First-principles data

At the MACE-MPA-0 (machine-learned potential) level, IrNi7Ge2Si6 (Pm) (+3% biaxial strain in the (001) plane, other dimensions held) shows an E<sub>strain</sub> of 23.80 meV per atom and an average in-plane stress (σ<sub>xx</sub> + σ<sub>yy</sub>)/2 (tensile > 0) of 9.189 GPa.
At the MACE-MPA-0 (machine-learned potential) level, BaCdAsF (P4/nmm, #129) (+2% [001] uniaxial strain) shows an E<sub>strain</sub> of 1.038 meV per atom and a longitudinal stress in uniaxial tension (+) or compression (−) of 0.691 GPa.
At the PW91 level, B20 cobalt monosilicide (-2% biaxial strain parallel to (001)) shows an E<sub>strain</sub> of 11.44 meV per atom and an average in-plane stress (σ<sub>xx</sub> + σ<sub>yy</sub>)/2 (tensile > 0) of -8.345 GPa.
According to GFN1-xTB (tight binding), Pb<sub>4</sub>Se<sub>3</sub>Te (C2/m, #12) (-0.75% biaxial strain parallel to (100)) has an E<sub>strain</sub> of 0.793 meV per atom and an average in-plane stress (σ<sub>xx</sub> + σ<sub>yy</sub>)/2 (tensile > 0) of -0.629 GPa.
According to PET-OMat-S (machine-learned potential), cobalt chromite (F-43m, #216) (-1.5% biaxial strain parallel to (111)) has an E<sub>strain</sub> of 4.936 meV per atom and an average in-plane stress (σ<sub>xx</sub> + σ<sub>yy</sub>)/2 (tensile > 0) of -4.763 GPa.
According to DFT (PBE), MgZn<sub>3</sub>O<sub>4</sub> (P-43m, #215) (-1.5% [001] uniaxial strain) has an E<sub>strain</sub> of 0.511 meV per atom and a longitudinal stress in uniaxial tension (+) or compression (−) of -0.818 GPa.
According to MACE-MPA-0 (machine-learned potential), monoclinic zirconia (-0.75% biaxial strain parallel to (001)) has an E<sub>strain</sub> of 1.438 meV per atom and an average in-plane stress (σ<sub>xx</sub> + σ<sub>yy</sub>)/2 (tensile > 0) of -2.539 GPa.
According to DFT (PBE), wurtzite cadmium selenide (+2.25% [11-20]/[1-100] shear strain) has an E<sub>strain</sub> of 0.656 meV per atom and a σ<sub>shear</sub> of 0.318 GPa.